reaction Ru(C2H5)Cp(CO)2* → RuCp(CO)2* + C2H5* on Ru(10-15) by rev-vdW-DF2 (remark: this method missed its lab check) → activation barrier relative to the adsorbed reactant 1.07 eV, apparent activation barrier, referenced to the gas-phase reactant -2.42 eV
hydrogenated a-SiCN containing 21 atom % H (Si₄₆N₃₂C₂₆H₂₈ supercell), one H2O molecule, at one cell's bottleneck, in a ring of 4 Si, 3 C and 1 N atoms, centred 1.4 Å from the nearest atom of the undisturbed glass, closest contact H to C 1.51 Å, at the transition state by r²SCAN+rVV10 (remark: the glass is a bond-switching model; for the intact gas, which may also react with the glass; a lower path may be missing) → highest harmonic frequency of the guest (host atoms fixed) 3000 cm-1, 2nd highest harmonic frequency of the guest (host atoms fixed) 2400 cm-1, 3rd largest harmonic wavenumber of the guest species with the host immobilized 1610 cm-1, harmonic wavenumber ν̃ of the 4th highest guest mode in a rigid glass matrix 1180 cm-1, harmonic wavenumber ν̃ of the 5th highest guest mode in a rigid glass matrix 1010 cm-1, harmonic wavenumber ν̃ of the 6th highest guest mode in a rigid glass matrix 910 cm-1
the aqueous cleavage of the Si-H bond of SiH(SiH3)2-H (a cluster model of silicon) by F⁻, 2 further explicit waters, etchant at 1 mol/L, associative path by r²SCAN-D4/SMD//B3LYP-D4 (remark: this method missed its lab check) → ΔG_RC relative to isolated reactants (T = 25 °C) 26.7 kJ/mol, free energy of the Si–F bond-forming transition state TS1 relative to the isolated reactants at 25 °C 49.8 kJ/mol, G_rel of the intermediate (adduct, 25 °C, separated reactants as reference) 40.4 kJ/mol, ΔG‡ of TS2 (Si–H scission with H transfer, 25 °C) measured from the separated reactants 97.3 kJ/mol, Gibbs free energy of the product complex relative to the separated reactants at 25 °C -15.0 kJ/mol
decomposition of surface-bound SiHN(CH₃)₂ to SiN(CH₃)₂* and H* on Ru/Si-terminated CsCl-type RuSi (110) by optB88-vdW//rev-vdW-DF2 (remark: the same calculation in rev-vdW-DF2 missed its lab check) → activation barrier relative to the adsorbed reactant 0.53 eV